We ran DFT-PBEsol on Co2MnIn (Fm-3m) (remark: without LO-TO splitting) and found that its maximum zone-center phonon frequency (no LO-TO splitting) is 249 1/cm.